Simulation summary

formula  space group  method  net magnetization [μB/atom]
CoPtB  Fmmm, no. 69  DFT-PBE  0.38